compound; symmetry; case; measured; theory; remark; result
L12 Fe3Ge; -; (111) slab, 6.3 Å film; -; DFT (PBE); -; work function 4.7 eV
As1 Br5 Mg4; P-62m, hexagonal; -; -; DFT (LDA); -; atomic volume 27 A^3/atom
PtNiGe2; P21/m; -; -; DFT (PBE); -; density of states within about 0.2 eV of the Fermi energy 0.380 states/eV per atom
Cr1 W3; Fm-3m, cubic; -; -; DFT (PBE); -; "Voigt-Reuss-Hill Poisson ratio ν_VRH 0.295; longitudinal wave velocity of the polycrystalline aggregate 5.318 km s⁻¹; shear sound speed (polycrystalline) 2.866 km s⁻¹; θD from the mean sound velocity 385.4 K"
Br5 Cr2 I1; -; freestanding sheet; -; DFT (PBEsol); doubtful; ionisation energy 6.0 eV
rock-salt AgCl; Fm-3m; (110) surface, 15.4 Å film; AgCl (Fm-3m): ionisation energy = 6 eV (photoemission threshold); r²SCAN+rVV10; -; ionisation energy 5.7 eV
baddeleyite-type NbNO; -; (001) slab, 5.1 Å film; -; DFT (PBE); -; ionisation energy 6.5 eV
O4 Ti1 V1; P21/m, monoclinic; -; -; PET-OMat-S (machine-learned potential); -; atomic volume 17 A^3/atom
Ba1 Ca1 Nb2 O6; Amm2, orthorhombic; neutral O-site vacancy (V(O)) (6-fold site), 30-atom cell; -; r²SCAN+rVV10; -; density of states within about 0.4 eV of the Fermi energy 0.279 states/eV per atom
W3Ge2Si4; C2/m; (010) surface, 4.6 Å film; -; DFT (PBE); -; work function 4.6 eV
Bi4S3Te3; P1; neutral Te vacancy (next to 6 Bi), 30-atom cell, from the pure elements; -; DFT (LDA); doubtful: it includes the strain energy of another functional's geometry; formation energy 1.5 eV
Mo4 S1 Se7; Pm, monoclinic; Sb substituting for Se (Sb(Se)) (site 5 of 7), 1 in 14; -; PBE+D2; doubtful: it includes the strain energy of another functional's geometry; substitution energy 1.9 eV
Al4 Ga1 In1 P6; C222, orthorhombic; -; -; PET-OMAD-S (machine-learned potential); -; ΔEf -0.5 eV per atom
C1 N4 Ti4 V1; Immm, orthorhombic; (001) slab, 22.3 Å film; -; DFT (PBE); -; work function 3.3 eV
Bi1 S1 Sb1 Te2; R3m, rhombohedral; freestanding sheet, 2 layers; -; HSE03; doubtful; ionisation energy 6.2 eV
Mo1 Se1 Te1; Pmma, orthorhombic; In substituting for Mo (In(Mo)) (next to 2 Se and 4 Te), 1 in 8; -; DFT (LDA); doubtful; "total spin magnetic moment of the cell 0.333 μ_B; largest local magnetic moment (spin contribution) 0.100 μ_B"
Bi2 Ge1 Se4; R3m, rhombohedral; freestanding sheet, 1 layer; -; rVV10; doubtful; E_vac − E_CBM 5.0 eV
β-Li2SO4; P21/c, monoclinic; (001) slab, 7.9 Å film; -; DFT (PBE); -; E_vac − E_CBM 1.4 eV
Al6 V1 Y1; I4mm, tetragonal; (100) slab, 10.0 Å film; -; DFT (LDA); -; density of states within about 0.2 eV of the Fermi energy 0.541 states/eV per atom
wurtzite GaAs; P63mc, hexagonal; (10-10) slab, 10.3 Å film; GaAs (F-43m): surface energy = 0.76 J/m² ((110) face, fracture surface energy); DFT (LDA); -; γ_surf 0.7 J/m^2
HfTi2VO8; P-1; -; -; PET-OMat-S (machine-learned potential); -; B0 207 GPa
Al3 As2 In2 Sb3; Cm, monoclinic; -; -; HSE06@PBE; -; "calculated width of the largest electronic gap close to EF 1.167 eV; calculated energy of the lowest unoccupied state relative to the highest occupied state 1.167 eV"
Ge1 Sb2 Te4; R3m, rhombohedral; freestanding sheet, 1 layer; -; hybrid DFT (HSE06); doubtful; ionisation energy 5.3 eV
Co1 Sc1 Te1; F-43m, cubic; -; -; DFT (PBE); -; ΔEf -0.8 eV per atom
N6 Ta3 V1 W2; Pmm2, orthorhombic; O substituting for N (O(N)) (next to 4 Ta and 2 W), 16.7% O; -; DFT (PBEsol); -; density of states within about 0.4 eV of the Fermi energy 0.471 states/eV per atom
Si1 W1 Zr1; P-62m, hexagonal; -; -; LAK; -; calculated band gap 0.0 eV
molybdenite (MoS2); P63/mmc, hexagonal; neutral Mo-site vacancy (V(Mo)), 24-atom cell; -; vdW-DF-C09; doubtful: the moment doesn't fit the electron count, so bands are partly filled on this k-mesh; "total spin magnetic moment of the cell 1.862 μ_B; largest local magnetic moment (spin contribution) 0.256 μ_B"
fluorite-type NiSi2; -; Fe substituting for Ni (Fe(Ni)), 1 in 16; -; AM05; doubtful: it includes the strain energy of another functional's geometry; substitution energy -0.8 eV
Ba4Zr2SnPbO12; I4/mmm; -; -; DFT (PBE); -; me* 0.25 m_0
Hg5 Se2 Te3; C2, monoclinic; (100) slab, 20.5 Å film; -; DFT (PBE); -; ionisation energy 5.3 eV
B1 LiCl; -; -; static permittivity = 11.05 (298 K, at 2 MHz); DFT (r2SCAN); -; ε(0) 12
tetragonal WSi2; -; (110) slab, 13.6 Å film; -; DFT (LDA); doubtful: it includes the strain energy of another functional's geometry; γ_surf 2.7 J/m^2